Crystal, Case, Method, Remark, Result
the reaction SiHCl3* → SiCl3* + H* on Si-terminated Mo3Si(110), -, harmonic transition-state theory on rev-vdW-DF2, this method missed its lab check on barriers; the saddle is mainly another motion than the bond's breaking, "log10 kf(200 °C) in s⁻¹ 12.1; log10 kf(300 °C) in s⁻¹ 12.1; log10 kf(400 °C) in s⁻¹ 12.1; log10 of the reverse rate coefficient in s⁻¹ per surface site at 300 °C, for unit coverages of the reacting species 4.9; log10 of the fraction of gas-phase collisions with the surface that lead to reaction at 300 °C -0.2"
one He atom on free-standing graphene with a six-atom hole (one ring), -, rev-vdW-DF2 on r2SCAN+rVV10 geometries, "r2SCAN+rVV10 missed its lab check on the few such cases measured; partly strain, at r2SCAN+rVV10's lattice constant", relative energy of the membrane-crossing TS (free gas + sheet = 0) 0.137 eV; activation barrier Ea for the physisorbed species to penetrate the sheet 0.156 eV
bare W(110) slab, "reaction [C2H3O2]* + Mo(NtBu)2(NMe2)2 → NMe2* + [C2H3O2]Mo(NtBu)2(NMe2)* (Mo(NtBu)2(NMe2)2 = bis(tert-butylimido)bis(dimethylamido)molybdenum) at a full inhibitor layer of acetic acid (bound by AcOH → C2H3O2* + ½ H2; 7.4 per nm²), 10 Pa gas pressure, 1.48 nm² cell", transition-state theory on optB88-vdW//r2SCAN+rVV10, "not checked against measurements; from a constrained structure, not a true saddle; with estimated vibrations", log10 of the forward rate constant from the adsorbed state (s⁻¹) at 250 °C -58.3
amorphous In-Ga-Zn oxide (In:Ga:Zn = 1:3:2), "Zn atom (neighbours O at 1.96, 2.00 and 2.03 Å; H at 1.66 Å; nearest metal Zn at 3.04 Å; 1.66 Å from the defect) at interstitial H (charge -1; as H on metal; nearest metals Zn at 1.7 Å, Zn at 1.7 Å, Ga at 2.8 Å, Ga at 3.0 Å and Ga at 3.4 Å)", DFT-r2SCAN, such values missed their lab check; a learned potential made the glass; usually not the lowest form at this charge, ⁶⁷Zn NQCC (C_Q) 19.6 MHz; EFG asymmetry parameter η 0.10
bare Mo(110) slab, "reaction MoO2Br2 → MoO2Br* + Br* at a full inhibitor layer of acetic acid (bound by AcOH → C2H3O* + O* + ½ H2; 3.9 per nm²), in-plane cell area 1.54 nm²", optB88-vdW//r2SCAN+rVV10, not checked against measurements; an unconfirmed saddle, TS energy relative to separated reactants -1.81 eV; activation barrier from the adsorbed state 0.11 eV
Co/Si-terminated CoSi(100) with adsorbed N2, -, r2SCAN+rVV10//rev-vdW-DF2, the same calculation in rev-vdW-DF2 missed its lab check; the slab's lower magnetic state isn't used, binding energy to the surface (negative if bound) -1.11 eV; formation energy referenced to gas-phase NH3 and H2 0.88 eV
Si, "interstitial copper neighboring zinc on a lattice site, charge 0, spin 1/2, about Cs symmetry, nucleus: Cu with 1 Zn at 2.32 Å and 7 Si at 2.52 to 2.89 Å, part of the defect, 2.53 Å from the atom with the most spin", r2SCAN on HSE06 geometries, "not checked against measurements; the sign means little, as η is near 1", e²Qq/h for ⁶³Cu -8.36 MHz
GeF(OH)3 → Ge(OH)3 + F (gas phase), -, r2SCAN-D4//ωB97X-D3(BJ), not checked against measurements, bond dissociation energy D_0 5.34 eV
OH-terminated amorphous SiO2 (4.1 OH nm⁻²), "C atom (in a molecule with no bond to the surface; bonded to 2 C and S) of intact adsorbed PhSH, adsorbed at an areal density of 0.69/nm²", r2SCAN ΔSCF on r2SCAN+rVV10 geometries, "not checked against measurements; one small patch, and a learned potential made the glass; the surface is metastable, as it has a lower form", core-level C 1s binding-energy shift (relative to C bonded to 2 C and S in gaseous PhSH) -0.55 eV; initial-state part of the C 1s shift (relative to C bonded to 2 C and S in gaseous PhSH) 0.21 eV; final-state (screening) part of the C 1s shift (relative to C bonded to 2 C and S in gaseous PhSH) -0.76 eV
gas-phase reaction cod → cyclo[CCH2CH2CHCHCH2CH2CH] + H, "cod: 1,5-cyclooctadiene", ωB97M(2)//PBE0-D3(BJ), not checked against measurements, "heat of reaction, ΔH, at 298 K 438.9 kJ mol⁻¹"
gas-phase dissociative electron attachment e⁻ + PEt3 → PEt2 + C2H5⁻, -, B2GP-PLYP-D3(BJ)//ωB97X-D3(BJ), not checked against measurements, 0 K thermochemical limit for the reaction 3.26 eV
monoclinic β-Ga2O3 (C2/m) with 2.78% of the O atoms replaced by F (1.6×10²¹ cm⁻³), "neutral dopant in a periodic supercell, site coordinated by 3 Ga (1 tetrahedral), undoped r2SCAN lattice parameters, Cs site symmetry, without SOC", TASK on r2SCAN geometries, "the same calculation in HSE06 missed its lab check; another form is close in energy, and other methods may prefer it", Burstein–Moss shift of the undoped host at the same electron concentration in the rigid-band approximation 1.293 eV; optical effective mass for the same electron doping modeled by a rigid Fermi-level shift in the undoped host 0.492 m0; unscreened plasma energy Ep for an equal density of conduction electrons in the frozen band structure of the undoped crystal 2.11 eV
reaction Al(C2H5)2(dmap)* → Al(C2H5)(dmap)* + C2H5* on Al/Ni-terminated NiAl(110), dmap: 1-dimethylamino-2-propoxide, RPBE//rev-vdW-DF2, this method puts whole depositions too far uphill, "reaction energy E_rxn, non-interacting separate adsorbates -0.38 eV"
amorphous form of InGaZnO4, "Zn atom (bonded to 3 O and 1 H; to 4 O without the defect; 1.69 Å from the defect) at an O vacancy holding two H (charge 0; as two H on metals; the missing O was bonded to 3 In and 1 Ga; nearest metals Ga at 1.7 Å, In at 2.1 Å, In at 2.3 Å, In at 2.6 Å and Zn at 3.4 Å)", DFT-r2SCAN, not checked against measurements; a learned potential made the glass; with the core hole its sign may differ, initial-state ΔBE(Zn 1s) vs. the Zn mean in the defect-free film 0.58 eV; initial-state Zn 1s core-level shift (CLS) from the same atom's binding energy in the pristine structure -0.16 eV
gaseous TiClI, name: chloroiodotitanium, r2SCAN-D4//ωB97X-D3(BJ), "the singlet is spin-contaminated, so the true gap is probably about twice this", relative electronic energy of the singlet (triplet = 0) 0.47 eV
the gas-phase dissociative electron attachment e⁻ + La(iPr-fmd)2 → La(iPr-fmd) + iPr-fmd⁻, "iPr-fmd: N,N'-diisopropylformamidinato", PBE0-D3(BJ)//ωB97X-D3(BJ), not checked against measurements; a ground state's spin is unsure, 0 K thermochemical limit for the reaction 2.92 eV